Calculated properties

According to transition-state theory on rev-vdW-DF2//r²SCAN+rVV10, the reaction O-H* + Ru(EtCp)2 → O-Ru(EtCp)* + EtCpH (Ru(EtCp)2 = bis(ethylcyclopentadienyl)ruthenium) at a full inhibitor layer of methanesulfonic acid (bound by MeSO3H + OH* → CH3SO3* + H2O; 3.4 per nm²) on a-SiO$_2$ with an OH site density of 4.1 sites/nm² (1.45 nm² surface unit cell, gas-phase pressure of 10 Pa) (remark: not checked against measurements; a spectator ligand has slipped on or left its metal; one patch of a glass that a learned potential made; the slab has a lower form; with estimated vibrations) has a log₁₀ of the net reaction rate per surface site (s⁻¹) at 150 °C, side reactions ignored of -39.4, a log₁₀ of the net reaction rate per surface site (s⁻¹) at 250 °C, side reactions ignored of -32.5 and a log₁₀ of the net reaction rate per surface site (s⁻¹) at 350 °C, side reactions ignored of -27.7.
At the HSE06 on r²SCAN geometries level, a Zn atom (neighbours O at 1.89, 1.94, 1.95 and 1.96 Å; nearest metal Ga at 3.06 Å; 3.94 Å from the defect) at an O vacancy holding one H (charge 0; as H on metal; the missing O was bonded to 3 Ga; nearest metals Ga at 1.7 Å, Ga at 1.9 Å, Ga at 2.1 Å, Zn at 2.6 Å and Zn at 3.4 Å) in a-GaZnO (Ga:Zn = 1:2) (remark: not checked against measurements; a learned potential made the glass; it may ionize in a larger cell; the isotropic part lacks core polarization; this form is never the stable one in HSE06) shows a contact hyperfine coupling to the Zn-67 nucleus of 9.7 MHz, a principal ⁶⁷Zn HFCC (smallest in magnitude) of 9.1 MHz, a principal ⁶⁷Zn HFCC (middle in magnitude) of 9.2 MHz and a largest-magnitude principal value of the ⁶⁷Zn hyperfine tensor of 10.9 MHz.
At the r2SCAN level, the Σ3 [1$\bar{1}$0] (552)/(112) asymmetric tilt boundary in fcc aluminum (remark: this method missed its lab check) shows an interfacial energy of the grain boundary of 0.239 J/m2 and an interface excess volume per area of 0.19 Å.
According to r²SCAN+rVV10, antiparallel bilayer ZrSe$_2$ halfway between the AbC AcB and AbC BaC stackings (at 1 GPa vertical pressure, sites listed from the bottom up, capitals for anions) (remark: not checked against measurements) has a H − H(AbC AcB) of 19.34 meV per unit cell and an interlayer spacing d (between the facing atomic planes) of 3.100 Å.
According to DD-r²SCAN + one-dimensional multiphonon theory with HSE06 coupling, a nitrogen interstitial in monoclinic hafnium oxide (total magnetization (μB): 0 for q = +3, 1 for q = +2) (remark: the host also self-traps holes; the repulsion is overstated; such values missed their lab check badly, and real capture can be far faster) has a direct non-radiative multiphonon capture cross-section for holes at 300 K, defect initially in charge state +2 of 1.5e-20 cm².
At the HSE06 on r²SCAN geometries level, a Ga atom (bonded to 4 O; 3.30 Å from the defect) at interstitial H (charge -1; as H on metal; nearest metals Zn at 1.8 Å, In at 1.8 Å, In at 2.6 Å, In at 3.2 Å and Ga at 3.3 Å) in a-InGaZnO$_4$ (remark: such values missed their lab check; a learned potential made the glass; usually not the lowest form at this charge; includes a lasting rearrangement of the glass) shows a NQCC C_Q for Ga-71 of 23.0 MHz.
At the PBEsol on r²SCAN+rVV10 geometries level, BaTiO$_3$ perovskite (fully strained (001)-oriented film on SrRuO$_3$, P4mm symmetry, pseudocubic axes a ≤ b) (remark: not checked against measurements) shows a mean Born effective charge Z*$_{aa}$ of Ba of 2.76 e, a mean barium dynamical effective charge along the b axis of 2.76 e, an avg. Ba Born effective charge (BEC, cc component) of 2.90 e, a mean Born effective charge Z*$_{aa}$ of Ti of 6.96 e, a mean titanium dynamical effective charge along the b axis of 6.96 e and an avg. Ti Born effective charge (BEC, cc component) of 5.02 e.
According to B2GP-PLYP-D3(BJ)//ωB97X-D3(BJ), the gas-phase dissociative electron attachment e⁻ + cyclohexene → C6H9⁻ (SMILES [CH]1C=CCCC1) + H (remark: not checked against measurements) has a thermochemical threshold at 0 K of 3.28 eV.
At the LC-ωPBE-D3(BJ)/SMD//B3LYP-D4 level, aqueous-phase Si–H scission of SiF$_3$-H by the OH⁻ ion (3 extra explicit H2O, [etchant] = 1 M, associative pathway) (remark: this method missed its lab check) shows a ΔG‡(25 °C, largest rise from reactants or any earlier minimum) of 94.8 kJ mol⁻¹ and a log10(k$_{Eyring}$/s⁻¹) per bond at 25 °C with 1 mol/L etchant of -3.8.
According to ωB97M-V/SMD//B3LYP-D4 with no outer waters, the aqueous ligand substitution [B(HO$_2$)(OH)$_3$]⁻ + H$_2$O$_2$ → [B(HO$_2$)$_2$(OH)$_2$]⁻ + H$_2$O (ligand, in any protonation state: peroxide) (remark: not checked against measurements, and ωB97M-V/SMD's mean absolute error on binding constants is 8.1 log units) has a log10(K$_{eq}$) at T = 25 °C of 0.9 and a Δ$_r$G° at 25 °C of -4.9 kJ mol⁻¹.
At the transition-state theory on HSE06-D3(BJ)//r²SCAN+rVV10 level, the reaction N-H* + Ru(PhEt)(Et-chd) → N-Ru(Et-chd)(PhEt·H)* (Ru(PhEt)(Et-chd) = (1-ethyl-1,4-cyclohexadiene)(ethylbenzene)ruthenium) at a full inhibitor layer of acetic acid (bound by AcOH + NH2* → C2H3O2* + NH3; 4.3 per nm²), less one molecule per cell, on amorphous Si3N4 with 4.3 NH2 and 4.3 NH per nm² (1.16 nm² cell, gas at 10 Pa) (remark: not checked against measurements; a spectator ligand has slipped on or left its metal; an unconfirmed saddle; crowded by its periodic images; its edge-sharing tetrahedra may be unusually reactive; one patch of a glass that a learned potential made; the slab has a lower form; with estimated vibrations) shows a log10 of the rate constant from the adsorbed state in s⁻¹ at 250 °C of -13.5.
According to harmonic transition-state theory on r²SCAN+rVV10//rev-vdW-DF2, the reaction Ir(MeCp)(chd)* + O* → Ir(cyclo[CH2CHCHCHCHCH])(MeCp)* + OH* on Ir(211) (chd: 1,3-cyclohexadiene) (remark: the same calculation in rev-vdW-DF2 missed its lab check on barriers; a pose with a barely broken bond is lower; a much lower path may exist) has a log10 of the site-normalized backward rate constant in s⁻¹ at unit coverages, 300 °C of -12.4.